Simulation summary

compound & symmetry & case & experimental value & method & remark & net magnetization [Bohr magnetons per atom] \\
\hline
VSSe & - & freestanding sheet, in-plane strain: -0.5%, biaxial & - & DFT (PBE) & - & 0.2 \\
NbMnAs$_2$ & #164 & (0001) in-plane biaxial strain of -1% & - & DFT (PBEsol) & - & 0.5 \\
Fe2Co3Pd3 & P4mm & - & - & DFT (PBE) & - & 1.5 \\
rock salt SmO & - & P = 6 GPa & - & DFT (PBE) & - & 2.9 \\
CrCsI$_3$ & #194 & - & - & DFT (PBE) & - & 0.8 \\
AuMn$_3$La$_2$Si$_4$ & #115 & - & - & DFT (LDA) & doubtful & 0.5 \\
Pt$_6$FeMn & #123 & (100) in-plane biaxial strain of -1.6% & - & DFT (PBE) & - & 1.1 \\
Cu2MnSn & Cmcm & -1.5% biaxial strain in the (100) plane & unstrained Cu2MnSn (L21, Fm-3m): saturation moment per atom = 1.03 μB (spontaneous magnetisation at 4.2 or 5 K) & SCAN & - & 1.0 \\
CuAu-type PtNi & - & opposite spins on successive (100) layers & PtNi (disordered, Fm-3m): saturation moment per atom = 0.25 μB (disordered, vibrating sample magnetometer) & DFT (PBEsol) & - & 0.0 \\
Gd2Pd7P4 & Pmn21 & - & - & PBE+U & - & 1.1 \\
MnTe & #194 & (0001) in-plane biaxial strain of +1% & - & WC & - & 0.0 \\
SrSbFeMnO6 & R3 & - & - & DFT (PBE) & - & 0.8 \\